When hexagonal ZnLiC12 [P6/mmm] ((11-20)-plane biaxial strain: -1.6%) is calculated with r²SCAN, the density of electronic states g(E) within roughly 0.4 eV on either side of the Fermi level is 0.126 states/eV per atom.
Measurements on Fe3O4 (Fd-3m) find a saturation moment per atom of 0.6 μB (spinel). We ran r2SCAN+rVV10 on magnetite (Fe3O4) and found that its magnetic moment is 0.57 Bohr magnetons per atom.